{"compound": "OH-terminated m-ZrO2(001) (7.5 bridging OH nm⁻²)", "system": "N atom (in C12H29N3Ta; bonded to C and Ta) of the adsorbed product of the step O-H* + Ta(NtBu)(NEt2)3 → O-Ta(NtBu)(NEt2)2* + HNEt2, adsorbate coverage of 0.93 per nm²", "method": "PBEsol ΔSCF on r2SCAN+rVV10 geometries", "remark": "its lab check passed, but had no case like this; the product may have lower forms", "N 1s core ionization energy (relative to the vacuum level of the surface with no adsorbate, calibrated using one experimental peak) [eV]": 401.49}
{"compound": "Ge", "space_group": "Fd-3m", "system": "ordered alloy formed by replacing 1 out of every 16 Ge atoms with C, Ge15C (F-43m), uncharged cell, pure shear stress on (111) along [11-2], other stresses zero", "method": "HSE06 on r2SCAN geometries", "remark": "not checked against measurements; a rough estimate, from a coarse k-mesh; earlier instabilities weren't tested", "τ_ideal (est. at r2SCAN γ_peak) [GPa]": 6.33}
{"compound": "vapor-phase abstraction reaction of Zn(CH3)2 with oxygen atoms producing Zn(CH2)(CH3) and OH", "method": "PBE0-D3(BJ)//ωB97X-D3(BJ)", "remark": "the same calculation in ωB97M-V missed its lab check on activation energies; the saddle lies below the separated products", "enthalpy of activation at 298 K (triplet pathway, from separated reactants) [kJ/mol]": -65.3}
{"compound": "layer-doped Pca21 ZrO2 (Al cation fraction 6.25%, adjacent cation planes parallel to the ab plane filled in succession, charge compensated by vacancies on 1.56% of the O sublattice)", "system": "no applied stress or strain, modeled with a Zr30Al2O63 cell", "method": "r2SCAN+rVV10", "average low-frequency dielectric constant at constant strain": 25.3, "κ along the long axis a (static, fixed strain)": 20.9, "low-frequency dielectric constant along [010], clamped cell": 26.7, "εcc(0) at fixed strain, c being the polar axis": 28.4}
{"compound": "non-crystalline In–Ga–Zn oxide with [In]:[Ga]:[Zn] = 1:2:1", "system": "Ga atom (bonded to 4 O; 3.82 Å from the defect) at interstitial H (charge -1; as a hydroxyl; nearest metals In at 2.7 Å, In at 2.9 Å, Ga at 3.1 Å, Ga at 3.2 Å and In at 3.2 Å)", "method": "r²SCAN", "remark": "not checked against measurements; a learned potential made the glass; metals trap two of the electrons, and in HSE06 such forms are almost never as stable as charge +1; includes a lasting rearrangement of the glass; without the cell's charged background, about 0.2 eV higher per unit of positive charge; with the core hole its sign may differ", "initial-state Ga 1s binding energy relative to the average for gallium in the defect-free film [eV]": -0.13, "initial-state Ga 1s core-level binding energy shift relative to the same atom in the defect-free structure [eV]": 0.00}
{"compound": "isolated W adatom on Ir(111) under 1.5% biaxial tensile strain", "method": "r2SCAN+rVV10", "remark": "not checked against measurements", "adatom migration barrier for hopping in the most favourable direction [eV]": 0.679}
{"compound": "Si dangling bond (backed by three C) with added Br near the interface of nitrided SiO2 on the polar faces of 4H-SiC", "system": "depth 0.7 Å into 4H-SiC measured from interface 1, the (0001) Si face of 4H-SiC facing nitrided SiO2", "method": "HISS", "remark": "one site in one model; shallow levels aren't counted; a lower structure may be missing; its depth differs with its charge", "energetically favored charge state across the whole 4H-SiC bandgap [e]": 0.00}
{"compound": "ordered Mg0.25Zn0.75Se", "space_group": "P-43m", "system": "Nb_Mg defect, alloy with ordered site occupancies", "method": "r2SCAN with HSE06 band edges", "ZPL (e⁻ capture at q = +2) [eV]": 1.91, "dFC (electron capture, initial charge state +2) [eV]": 0.29, "average phonon energy ⟨ħω⟩ for electron trapping at a defect of charge +2 [meV]": 23, "lower bound on the Huang–Rhys factor S for electron capture in charge state +2": 12.6, "classical barrier for nonradiative electron capture in the +2 charge state [eV]": 2.23, "photoluminescence linewidth at room temperature for recombination of a conduction-band electron with the defect in charge state +2 [eV]": 0.30}
{"compound": "TaN", "space_group": "P-62m", "system": "B_i defect, B kicks out one N and occupies its site, B2H6 and H2 partial pressures of 1 bar each, neglecting compound formation", "method": "RPBE on rescaled r2SCAN geometries", "remark": "not checked against measurements", "base-10 logarithm of the solid solubility of boron at 100 °C in atoms per matrix atom": -36.1, "base-10 logarithm of the solid solubility of boron at 400 °C in atoms per matrix atom": -17.6, "base-10 logarithm of the solid solubility of boron at 800 °C in atoms per matrix atom": -8.9}
{"compound": "bare (0001) surface of α-Al2O3", "system": "N atom (bonded to 2 C and Si, and to Al of the surface; one of 2 alike) of intact adsorbed SiH2(NEt2)2, adsorbate coverage of 0.73 per nm²", "method": "PBEsol ΔSCF on r2SCAN+rVV10 geometries", "remark": "not checked against measurements; partly dissociated, with a bond stretched by over 18%", "ΔBE(N 1s) relative to N bonded to 2 C and Si in vapor-phase SiH2(NEt2)2 [eV]": -0.12}
{"compound": "tetragonal SnO", "system": "V_O–Na_Sn, defect charge of +1", "method": "r²SCAN", "average Bader charge of 2 O atoms 2.2 Å from the defect center [e]": -1.33, "average Bader charge of 2 Sn atoms 2.9 Å from the defect center [e]": 1.25, "q_Bader(O) for one atom 3.0 Å from the defect center [e]": -1.32, "q_Bader(Sn) for one atom 3.2 Å from the defect center [e]": 1.25, "average Bader charge of 2 O atoms 3.2 Å from the defect center [e]": -1.32, "average Bader charge of 2 Sn atoms 3.7 Å from the defect center [e]": 1.33}
{"compound": "antimony in place of an copper atom in amorphous Cu50Zr50", "system": "arithmetic mean over sites", "method": "r²SCAN", "remark": "not checked against measurements; a learned potential made the glass; only 1 site gave a value; sites were chosen for an easy hop of the host's atom", "Em into a neighbouring V_Cu [eV]": 2.03}
{"compound": "the reaction RuCl4* → RuCl3* + Cl* on Ru/Si-terminated CsCl-type RuSi(110) precovered with 14.4 Si per nm²", "system": "0.97 nm² cell", "method": "RPBE//rev-vdW-DF2", "remark": "no saddle was found on the path; further bonds break past the saddle", "barrier along the proposed path, relative to the adsorbed reactant [eV]": 2.65, "apparent activation energy along the proposed path, relative to the reactant in the gas phase [eV]": 0.13}
{"compound": "complex of Ga(CH3)2Br with BBr2CH3 formed when Ga(CH3)3 and BBr3 exchange ligands in the gas phase", "system": "in the singlet electronic state", "method": "ωB97X-D3(BJ)", "r(B–C) for the bond made in the reaction [Å]": 1.57, "Mayer bond order of the B–C bond formed in the reaction": 1.28}
{"compound": "Si3Ge (P-4m2) with Pb on 2.08% of the Si sites (7.5×10²⁰ cm⁻³)", "system": "ordered alloy, periodic array of neutral dopants, site beside 2 Si and 2 Ge, at the undoped r2SCAN lattice, site symmetry mm2, no spin-orbit coupling", "method": "LAK on r2SCAN geometries", "remark": "not checked against measurements; another form is close in energy, and other methods may prefer it", "folding-corrected conduction band slope dE/dk relative to the undoped band's, at the energy one electron per dopant would fill up to": 0.99, "spectral weight retained by the unfolded CB at the energy that one electron per dopant would fill it to [%]": 97, "site-projected CB weight on Pb (at the filling level for 1 electron/dopant) [%]": 2.5, "contribution of the replaced host atom to the conduction band before doping, at the Fermi level for one electron per dopant [%]": 1.5}
{"compound": "reaction Cu(hfac)(cod)* → Cu(cyclo[CCH2CH2CHCHCH2CH2CH])(hfac)* + H* on Al-terminated θ-CuAl2(001) precovered with 13.7 H per nm²", "system": "1.83 nm² cell, cod: 1,5-cyclooctadiene, hfac: hexafluoroacetylacetonate", "method": "r2SCAN+rVV10//rev-vdW-DF2", "remark": "the same calculation in rev-vdW-DF2 missed its lab check on clean surfaces' barriers; the barrier may be too high, as the path starts above the reactants' lowest state; the surface itself rearranges; the layer rearranges into a higher form than its reference, and a lower one may exist; may include a further rebuilding of the surface; a lower path, on which other bonds change too, may exist; any barrier to entering the layer is left out", "TS energy vs. gas-phase reactant [eV]": -0.34}
{"compound": "the reaction SiClI* → SiCl* + I* on Co/Si-terminated CoSi2(110)", "method": "harmonic transition-state theory on r2SCAN+rVV10//rev-vdW-DF2", "remark": "the same calculation in rev-vdW-DF2 missed its lab check on barriers", "log10 k_fwd (s⁻¹) at 200 °C": 9.5, "log10 k_fwd (s⁻¹) at 300 °C": 10.0, "log10 k_fwd (s⁻¹) at 400 °C": 10.4, "log10 of the reverse rate constant in s⁻¹ at 300 °C, per site at unit coverages": 2.0}
{"compound": "wurtzite ZnO", "space_group": "P63mc", "system": "In on Zn's site next to a vacancy of O, net spin 1 μB at charge +2 and 0 μB at charge +1", "method": "HISS", "remark": "one charge is never the lowest (negative U); the pair isn't bound at some charges; such values missed their lab check", "photoluminescence linewidth at 0 K for recombination of a conduction-band electron with the defect in charge state +2 [eV]": 0.39}
{"compound": "a free-standing (01-11) film of 6 cation layers cut from hexagonal (P-3m1) La2O3", "system": "indexed on a 3.9 × 3.9 × 6.1 Å cell, 2×1 cell, with 2 × (O added as a peroxide) on each face per 55 Å² cell", "method": "one-shot HSE06 on r2SCAN+rVV10 orbitals and geometries", "remark": "this method missed its lab check; the k-mesh can miss a band edge", "ionisation potential from the bulk valence band maximum averaged over the two faces [eV]": 6.91}
{"compound": "Hf0.5Zr0.5O2:Lu (Pca2₁, 6.25% cation-site substitution, 1.56% of O sites vacant for charge balance)", "system": "+2% biaxially strained (001) film, disorder represented by a single Hf15Zr15Lu2O63 SQS, concerted polarization flip via Pbcm as the oxygens pass between cations from one side of their plane to the other", "method": "LDA", "remark": "not checked against measurements", "energy barrier for polarization reversal [meV per formula unit]": 145.7, "end-point energy difference of the switching path (final minus initial) at fixed dopant arrangement [meV per formula unit]": 3.1, "ferroelectric polarization Ps along c, half of the total reversal 2P_s [μC cm⁻²]": 67.0}
{"compound": "an extra Be atom in amorphous Ta50C25N25", "system": "relaxed from the largest voids, mean over sites", "method": "RPBE on r2SCAN geometries", "remark": "not checked against measurements; a learned potential made the glass; the glass settled further at some sites; an estimate, as the glass settled further at some sites", "E_sol (ref. bulk Be) [eV]": -0.16}
{"compound": "(0001) surface of β-Si3N4 with OH and NH coverages of 6.0 and 6.0 nm⁻²", "system": "ordered monolayer of the aminosilane C15H36N2Si (O-H* + R-SiMe2(NMe2) → O-SiMe2R* + HNMe2, R = 11-aminoundecyl), 1-molecule cell, 2 molecules/nm²", "method": "rev-vdW-DF2", "remark": "this kind of calculation missed its lab check; such changes were mostly too negative", "work function shift ΔΦ on coating (vacuum-level step, excluding band bending) [eV]": -0.61}
{"compound": "the reaction AlH3(N(CH3)3)* → AlH3* + N(CH3)3* on Al/Sc-terminated Al3Sc(111) precovered with 2.5 Me-amd per nm²", "system": "2.03 nm² cell, Me-amd: N,N'-dimethylacetamidinate", "method": "RPBE//rev-vdW-DF2", "remark": "the layer rearranges into a higher form than its reference, and a lower one may exist; it may split as it lands; only an estimate, as no saddle converged; the reactant is unbound in this method, so this means little", "Ea from the adsorbed reactant [eV]": 0.24}
{"compound": "gaseous Cr(CO)5(CNMe)", "system": "name: pentacarbonyl(methyl isocyanide)chromium", "method": "r2SCAN-D4//ωB97X-D3(BJ)", "remark": "not checked against measurements", "adiabatic electron affinity (AEA) with the anion as a loose complex of fragments [eV]": 0.72, "vertical detachment energy of the anion (weakly bound fragments) [eV]": 3.00}